Al(Me-amd)(CH3)2 adsorbed on Al-terminated RuAl(100), Me-amd: N,N'-dimethylacetamidinate
functional: detailed balance with unit sticking on r2SCAN+rVV10//rev-vdW-DF2
remark: the same calculation in rev-vdW-DF2 missed its lab check on binding energies
log10 k_des (s⁻¹) at 200 °C: 2.5